DFT results

ilmenite-type MnGeO<sub>3</sub> by DFT (r2SCAN) → energy gap E<sub>g</sub> of the r²SCAN calculation used as input to G₀W₀ 2.03 eV
LaCrOS in P4/nmm, #129 by r2SCAN → theoretical density 5.59 g/cm^3, energy relative to competing phases 78 meV/atom, energy of cohesion 5.62 eV atom⁻¹
GeSiH<sub>6</sub>Br<sub>2</sub> in P-1, #2 by r2SCAN+D4 → volume 17.4 Å^3/atom
Lu<sub>3</sub>SnC in Pm-3m, #221 by r2SCAN → magnetization M 0.00 Bohr magnetons per atom